Compound, Case, Theory, Remark, Energy barrier for iridium-vacancy migration parallel to [1̄01] [eV], Energy barrier for iridium-vacancy migration parallel to [12̄1] [eV], "Iridium self-interstitial migration barrier, [1̄01] direction [eV]", "Iridium self-interstitial migration barrier, [12̄1] direction [eV]"
Ir self-diffusion along the coincidence interface of Ir(111) with Ta-terminated WC-type TaN(0001), "matched at 16:13 surface cells, rotated by 13.9°, TaN strained by 2.7% and 2.7%", PBEsol, the same calculation in r2SCAN missed its lab check; an idealized interface, 2.06, 2.06, 2.81, 2.81